Simulation summary

With r2SCAN+rVV10, we obtain for K2Zn3Si2Se8 (space group C2, #5) a net spin moment of 0.00 μB/atom. Calculations on AgCoO2 (space group P63/mmc, #194) with r2SCAN+U yield a net spin moment of 0.00 μB/atom. With r2SCAN+U, we obtain for Mn4Fe6O13 (space group I-43m, #217) a net spin moment of 0.00 μB/atom. Calculations on Fe3SbO6 (space group P1) with r2SCAN+U yield a net spin moment of 0.30 μB/atom. Calculations on NaCu2H3S2O10 (space group C2/m, #12) with r²SCAN yield a net spin moment of 0.00 μB/atom. Calculations on Na3CaCoFe3O8 (space group P-4, #81) with r²SCAN yield a net spin moment of 0.12 μB/atom. With PBE, we obtain for LuCo3Be2 (space group P6/mmm) a net spin moment of 0.38 μB/atom. Calculations on LiTlCl4 (space group P-42c, #112) with HSE06 yield a net spin moment of 0.00 μB/atom. With r²SCAN, we obtain for LaNiSi (space group I41md, #109) a net spin moment of 0.00 μB/atom. With PBE, we obtain for NaFeF3 (space group Cmcm, #63) a net spin moment of 0.00 μB/atom. With PBE, we obtain for PtSnS (space group P213, #198) a net spin moment of 0.00 μB/atom. With LDA, we obtain for Fe3Al2Ge3 (space group P-1, #2) a net spin moment of 0.00 μB/atom. Calculations on Li2FeH4 (space group I4/mmm, #139) with r²SCAN yield a net spin moment of 0.00 μB/atom. With r2SCAN+rVV10, we obtain for Ca6Rh (space group P-31m) a net spin moment of 0.00 μB/atom. With r²SCAN, we obtain for LaMgNi4 (space group F-43m) (remark: the magnetic order is undecided) a net spin moment of 0.12 μB/atom. With r2SCAN+U, we obtain for KMnCl2F2 (space group P4/mmm, #123) a net spin moment of 0.67 μB/atom.